{"formula": "zinc-blende GaP", "sg": "F-43m", "case": "Si on Ga's site next to a vacancy of Ga, charge -1, spin 1/2, about C1 symmetry, nucleus: P with 4 Ga at 2.36 to 2.38 Å, 3.84 Å from the atom with the most spin, the lower in isotropic coupling's size of 2 such", "xc": "HSE06 hybrid DFT", "remark": "the isotropic part lacks core polarization", "isotropic component of the phosphorus-31 hyperfine tensor [MHz]": 38.7, "anisotropic part of the ³¹P hyperfine tensor, (A∥ − a_iso)/2 [MHz]": 16.6}
{"formula": "indium(III) phosphide", "case": "vacancy–carbon defect pair (V_{P}–C_{P}), charge +1, spin 1/2, about Cs symmetry, nucleus: P with 4 In at 2.53 to 2.58 Å, 2.53 Å from the atom with the most spin", "xc": "r2SCAN on HSE06 geometries", "remark": "this charge is never the stable one; the isotropic part lacks core polarization", "isotropic component of the phosphorus-31 hyperfine tensor [MHz]": 35.7, "anisotropic part of the ³¹P hyperfine tensor, (A∥ − a_iso)/2 [MHz]": 14.2}
{"formula": "gallium(III) nitride", "case": "phosphorus–arsenic defect pair (P_{N}–As_{N}), charge +1, spin 1/2, about C1 symmetry, nucleus: P with 4 Ga at 2.23 to 2.28 Å, part of the defect, 3.0 Å from the atom with the most spin", "xc": "PBEsol on HSE06 geometries", "remark": "the isotropic part lacks core polarization; in a test radical the isotropic part was over 25% off the all-electron value", "isotropic component of the phosphorus-31 hyperfine tensor [MHz]": 152, "anisotropic part of the ³¹P hyperfine tensor, (A∥ − a_iso)/2 [MHz]": 93.3}